Computed values

We ran DFT (r2SCAN) on the fcc iron (311) surface (space group #225) and found that its surface energy per unit area is 2.33 J/m^2. When Fe (γ, Fm-3m) is measured, the mean surface energy is 2.1 J/m² (polycrystal).

We ran DFT (r2SCAN) on the NdPdSb (10-12) surface (space group #194) and found that its surface energy per unit area is 0.89 J/m^2.